First-principles data

Pb2MnO4 in P-421c | r²SCAN+U | formation energy: -1.59 eV atom⁻¹
Y₃Ni₂Be₃Si₃ in #44 | r2SCAN meta-GGA | formation energy: -0.64 eV atom⁻¹